* Ba$_3$AuAg$_3$, (100) surface slab, ≈11-Å-thick layer with the outermost Ag substituted by Zn, indices in the ordered crystal's lattice basis: HISS+SOC (remark: doubtful: this k-mesh is coarse for a metal) electron work function 2.46 eV